First-principles data

Formula & System & Functional & Remark & Result \\
\hline
otherwise chlorine-terminated Si(001) 2x1 surface & reaction Si2H6(g) → SiH3* + SiH3* (dissociative adsorption) at the two atoms of one dimer (bare Si and bare Si), lateral cell area of 2.36 nm² & HSE06-D3(BJ)//r2SCAN+rVV10 with a CCSD(T) cluster correction & not checked against measurements & precursor-state adsorption energy before reaction (negative = bound) -0.67 eV; energy of the product relative to the separated reactants -2.77 eV \\
amorphous SiO$_2$ with an OH coverage of 4.1 nm⁻² & etch step (*O)3Si(OH) + SF4(g) → (*O)3SiF + SF3(OH)(g) (SF4 replacing OH), 1.45 nm² cell, Si site starting with 1.59, 1.61, 1.64 and 1.65 Å bonds to O & RPBE//r2SCAN+rVV10 & not checked against measurements; one patch of a glass that a learned potential made; one site of one small amorphous model; the surface is metastable, as it has a lower form & adsorption energy of the unreacted molecule (negative = exothermic) -0.04 eV; ΔE$_r$ from isolated reactants to desorbed products -0.43 eV; best-site net reaction energy including product desorption, relative to the separated reactants -0.58 eV; ΔE$_{rxn}$ (separated reactants → adsorbed products, before desorption) 0.01 eV \\
Ge(100)-(2×1), with one F on each dimer atom & etch step (*Ge)2(*GeF)GeF + HF(g) → (*Ge)(*GeF)GeF2 + *GeH (HF breaking the Ge-Ge back bond), 1.28 nm² cell & rev-vdW-DF2//r2SCAN+rVV10 & not checked against measurements & adsorption energy of the pre-reaction complex (negative if exothermic) -0.49 eV; E(product) − E(separated reactants) 0.24 eV \\
otherwise hydrogen-terminated Si(001) 2x1 surface & reaction C2H4(g) → C2H4* (addition to dangling bonds; one C atom bonds to each site) at the two atoms of one dimer (bare Ge and bare Ge), lateral cell area of 2.36 nm² & ωB97M-V//r2SCAN+rVV10 with a CCSD(T) cluster correction & not checked against measurements & precursor-state adsorption energy before reaction (negative = bound) -0.63 eV; energy of the product relative to the separated reactants -1.58 eV \\